Computed values

r2SCAN meta-GGA gives monoclinic Ta2Ti2C3 (space group C2/m, no. 12) a field gradient Vzz (Ti) of 1.81 ×10²¹ V/m², a field gradient's asymmetry (Ti) of 0.29, a quadrupole coupling size (Ti) of 10.8 MHz, a highest NQR line (Ti) of 2.30 MHz, a field gradient Vzz (Ta) of -23.8 ×10²¹ V/m² and a field gradient's asymmetry (Ta) of 0.17.
r2SCAN meta-GGA gives PbSb2O6-type calcium metaantimonate a field gradient Vzz (Ca) of -0.78 ×10²¹ V/m², a field gradient's asymmetry (Ca) of 0.00, a quadrupole coupling size (Ca) of 0.768 MHz, a highest NQR line (Ca) of 0.165 MHz, a field gradient Vzz (Sb) of 4.90 ×10²¹ V/m² and a field gradient's asymmetry (Sb) of 0.00.